First-principles data

amorphous InGaZnO$_4$ generated with a cooling rate of 3 K/ps, O atom (bonded to 1 In, 1 Ga and 1 Zn; 3.56 Å from the defect) at interstitial H (charge -1; as a hydroxyl; nearest metals Ga at 2.6 Å, Ga at 2.6 Å, Zn at 3.1 Å, Zn at 3.1 Å and Zn at 3.2 Å); r2SCAN meta-GGA (remark: not checked against measurements; a learned potential made the glass; metals trap two of the electrons, and in HSE06 such forms are almost never as stable as charge +1; includes a lasting rearrangement of the glass; without the cell's charged background, about 0.2 eV higher per unit of positive charge; with the core hole its sign may differ); initial-state O 1s binding-energy shift (relative to its element's mean in the defect-free film) -0.52 eV; initial-state O 1s binding-energy shift (relative to the same atom without the defect) -0.31 eV
a-In–Ga–Zn–O with cation ratio In:Ga:Zn = 2:1:3, O atom (bonded to 2 In and 1 Ga; 3.33 Å from the defect) at interstitial H (charge -1; as H on metal; nearest metals Zn at 1.6 Å, Zn at 1.9 Å, Zn at 2.8 Å, Zn at 3.0 Å and In at 3.1 Å); r2SCAN meta-GGA (remark: not checked against measurements; a learned potential made the glass; the structure isn't a minimum in HSE06; usually not the lowest form at this charge; without the cell's charged background, about 0.2 eV higher per unit of positive charge; with the core hole its sign may differ); initial-state O 1s binding-energy shift (relative to its element's mean in the defect-free film) 0.36 eV; initial-state O 1s binding-energy shift (relative to the same atom without the defect) -0.12 eV
amorphous In-Ga-Zn oxide (In:Ga:Zn = 4:2:3), O atom (bonded to 1 In and 2 Ga; 3.12 Å from the defect) at interstitial H (charge -1; as H on metal; nearest metals Zn at 1.7 Å, In at 2.0 Å, Zn at 2.4 Å, Ga at 3.2 Å and In at 3.2 Å); r2SCAN meta-GGA (remark: not checked against measurements; a learned potential made the glass; usually not the lowest form at this charge; without the cell's charged background, about 0.2 eV higher per unit of positive charge; with the core hole its sign may differ); initial-state O 1s binding-energy shift (relative to its element's mean in the defect-free film) 0.30 eV; initial-state O 1s binding-energy shift (relative to the same atom without the defect) 0.09 eV
a-In-Ga-O (cation ratio In:Ga = 1:1), O atom (neighbours In at 2.02 Å (which has 6 O), In at 2.15 Å (7 O), In at 2.16 Å (5 O), In at 2.30 Å (4 O); 3.28 Å from the defect) at an O vacancy holding one H (charge -1; as H on metal; the missing O was bonded to 3 In and 1 Ga; nearest metals In at 2.0 Å, Ga at 2.1 Å, In at 2.2 Å, In at 2.4 Å and Ga at 3.2 Å); r2SCAN meta-GGA (remark: not checked against measurements; a learned potential made the glass; it may ionize in a larger cell; metals trap two of the electrons, and in HSE06 such forms are almost never as stable as charge +1; without the cell's charged background, about 0.2 eV higher per unit of positive charge; with the core hole its sign may differ); initial-state O 1s binding-energy shift (relative to its element's mean in the defect-free film) -0.28 eV; initial-state O 1s binding-energy shift (relative to the same atom without the defect) -0.45 eV
glassy Ga$_2$O$_3$, O atom (bonded to 3 Ga; 3.93 Å from the defect) at an O vacancy (charge 0; the missing O was bonded to 3 Ga; nearest metals Ga at 1.4 Å, Ga at 1.6 Å, Ga at 2.1 Å, Ga at 3.0 Å and Ga at 3.4 Å); r2SCAN meta-GGA (remark: not checked against measurements; a learned potential made the glass; with the core hole its sign may differ); initial-state O 1s binding-energy shift (relative to its element's mean in the defect-free film) 0.10 eV; initial-state O 1s binding-energy shift (relative to the same atom without the defect) 0.21 eV
a-In–Ga–Zn–O with cation ratio In:Ga:Zn = 1:3:6, O atom (bonded to 1 In and 3 Zn; 3.43 Å from the defect) at interstitial H (charge -1; as a hydroxyl; nearest metals Zn at 2.4 Å, Ga at 2.4 Å, Zn at 2.6 Å, Ga at 2.9 Å and Zn at 3.2 Å); r2SCAN meta-GGA (remark: not checked against measurements; a learned potential made the glass; it may ionize in a larger cell; metals trap two of the electrons, and in HSE06 such forms are almost never as stable as charge +1; without the cell's charged background, about 0.2 eV higher per unit of positive charge; with the core hole its sign may differ); initial-state O 1s binding-energy shift (relative to its element's mean in the defect-free film) 0.18 eV; initial-state O 1s binding-energy shift (relative to the same atom without the defect) -0.12 eV
a-In–Ga–Zn–O with cation ratio In:Ga:Zn = 2:1:1, O atom (bonded to 4 In; 3.92 Å from the defect) at an O vacancy holding one H (charge -1; as H on metal; the missing O was bonded to 3 In and 1 Zn; nearest metals In at 2.0 Å, In at 2.1 Å, Zn at 2.3 Å, In at 2.5 Å and Zn at 3.3 Å); r2SCAN meta-GGA (remark: not checked against measurements; a learned potential made the glass; it may ionize in a larger cell; metals trap two of the electrons, and in HSE06 such forms are almost never as stable as charge +1; includes a lasting rearrangement of the glass; without the cell's charged background, about 0.2 eV higher per unit of positive charge; with the core hole its sign may differ); initial-state O 1s binding-energy shift (relative to its element's mean in the defect-free film) 0.13 eV; initial-state O 1s binding-energy shift (relative to the same atom without the defect) -0.16 eV
amorphous In2O3, O atom (neighbours In at 2.12 Å (which has 5 O), In at 2.15 Å (5 O), In at 2.24 Å (4 O), In at 2.43 Å (5 O); 2.59 Å from the defect) at interstitial H (charge -1; as H on metal; nearest metals In at 1.9 Å, In at 1.9 Å, In at 2.6 Å, In at 2.6 Å and In at 3.8 Å); r2SCAN meta-GGA (remark: not checked against measurements; a learned potential made the glass; usually not the lowest form at this charge; without the cell's charged background, about 0.2 eV higher per unit of positive charge; with the core hole its sign may differ); initial-state O 1s binding-energy shift (relative to its element's mean in the defect-free film) 0.09 eV; initial-state O 1s binding-energy shift (relative to the same atom without the defect) -0.36 eV
a-In–Ga–Zn–O with cation ratio In:Ga:Zn = 3:1:1, O atom (bonded to 2 In and 1 Ga; 2.82 Å from the defect) at an O vacancy (charge 0; the missing O was bonded to 3 In; nearest metals In at 1.7 Å, In at 1.8 Å, In at 2.2 Å, In at 3.2 Å and Ga at 3.6 Å); r2SCAN meta-GGA (remark: not checked against measurements; a learned potential made the glass; with the core hole its sign may differ); initial-state O 1s binding-energy shift (relative to its element's mean in the defect-free film) 0.18 eV; initial-state O 1s binding-energy shift (relative to the same atom without the defect) 0.13 eV
a-In–Ga–Zn–O with cation ratio In:Ga:Zn = 3:1:2, O atom (bonded to 1 In, 1 Ga and 2 Zn; 3.91 Å from the defect) at an O vacancy holding two H (charge 0; as two H on metals; the missing O was bonded to 4 In; nearest metals In at 1.9 Å, In at 2.2 Å, In at 2.4 Å, In at 2.4 Å and Ga at 3.4 Å); r2SCAN meta-GGA (remark: not checked against measurements; a learned potential made the glass; with the core hole its sign may differ); initial-state O 1s binding-energy shift (relative to its element's mean in the defect-free film) -0.07 eV; initial-state O 1s binding-energy shift (relative to the same atom without the defect) 0.10 eV
a-In–Ga–Zn–O with cation ratio In:Ga:Zn = 5:1:3, O atom (bonded to 2 In and 1 Ga; 3.68 Å from the defect) at an O vacancy (charge 0; the missing O was bonded to 2 In, 1 Ga and 1 Zn; nearest metals Ga at 1.7 Å, Zn at 1.7 Å, In at 2.5 Å, In at 3.0 Å and Ga at 3.5 Å); r2SCAN meta-GGA (remark: not checked against measurements; a learned potential made the glass; with the core hole its sign may differ); initial-state O 1s binding-energy shift (relative to its element's mean in the defect-free film) -0.08 eV; initial-state O 1s binding-energy shift (relative to the same atom without the defect) -0.05 eV
a-In-Zn-O (cation ratio In:Zn = 1:3), O atom (neighbours Zn at 1.84 Å (which has 3 O), Zn at 2.01 Å (4 O), Zn at 2.08 Å (4 O), Zn at 2.35 Å (5 O); 3.54 Å from the defect) at an O vacancy (charge +2; the missing O was bonded to 1 In and 3 Zn; nearest metals In at 2.1 Å, Zn at 2.3 Å, Zn at 2.7 Å, Zn at 3.1 Å and Zn at 3.2 Å); r2SCAN meta-GGA (remark: not checked against measurements; a learned potential made the glass; without the cell's charged background, about 0.2 eV higher per unit of positive charge; with the core hole its sign may differ); initial-state O 1s binding-energy shift (relative to its element's mean in the defect-free film) 0.23 eV; initial-state O 1s binding-energy shift (relative to the same atom without the defect) 0.86 eV
a-In–Ga–Zn–O with cation ratio In:Ga:Zn = 1:1:4, O atom (bonded to 1 In, 1 Ga and 1 Zn; 2.98 Å from the defect) at an O vacancy holding one H (charge -1; as H on metal; the missing O was bonded to 1 Ga and 2 Zn; nearest metals Ga at 1.9 Å, Zn at 2.0 Å, Zn at 2.5 Å, Zn at 3.5 Å and Zn at 3.6 Å); r2SCAN meta-GGA (remark: not checked against measurements; a learned potential made the glass; metals trap two of the electrons, and in HSE06 such forms are almost never as stable as charge +1; includes a lasting rearrangement of the glass; without the cell's charged background, about 0.2 eV higher per unit of positive charge; with the core hole its sign may differ); initial-state O 1s binding-energy shift (relative to its element's mean in the defect-free film) -0.03 eV; initial-state O 1s binding-energy shift (relative to the same atom without the defect) 0.35 eV
a-In–Ga–Zn–O with cation ratio In:Ga:Zn = 4:1:1, O atom (bonded to 4 In; 3.40 Å from the defect) at interstitial H (charge +1; as a hydroxyl; nearest metals Ga at 2.5 Å, In at 2.5 Å, In at 2.5 Å, Zn at 2.7 Å and In at 3.3 Å); r2SCAN meta-GGA (remark: not checked against measurements; a learned potential made the glass; without the cell's charged background, about 0.2 eV higher per unit of positive charge; with the core hole its sign may differ); initial-state O 1s binding-energy shift (relative to its element's mean in the defect-free film) -0.18 eV; initial-state O 1s binding-energy shift (relative to the same atom without the defect) 0.17 eV
a-In–Ga–Zn–O with cation ratio In:Ga:Zn = 2:2:1, O atom (bonded to 1 In and 2 Ga; 3.62 Å from the defect) at interstitial H (charge +1; as a hydroxyl; nearest metals Ga at 2.3 Å, Zn at 2.5 Å, Zn at 2.9 Å, In at 3.0 Å and In at 3.1 Å); r2SCAN meta-GGA (remark: not checked against measurements; a learned potential made the glass; without the cell's charged background, about 0.2 eV higher per unit of positive charge; with the core hole its sign may differ); initial-state O 1s binding-energy shift (relative to its element's mean in the defect-free film) 0.18 eV; initial-state O 1s binding-energy shift (relative to the same atom without the defect) 0.10 eV
a-In–Ga–Zn–O with cation ratio In:Ga:Zn = 1:1:2, O atom (bonded to 2 In, 1 Ga and 1 Zn; 2.94 Å from the defect) at interstitial H (charge -1; as H on metal; nearest metals Zn at 1.7 Å, In at 2.1 Å, Zn at 2.3 Å, Ga at 2.6 Å and In at 3.2 Å); r2SCAN meta-GGA (remark: not checked against measurements; a learned potential made the glass; usually not the lowest form at this charge; without the cell's charged background, about 0.2 eV higher per unit of positive charge; with the core hole its sign may differ); initial-state O 1s binding-energy shift (relative to its element's mean in the defect-free film) -0.09 eV; initial-state O 1s binding-energy shift (relative to the same atom without the defect) -0.19 eV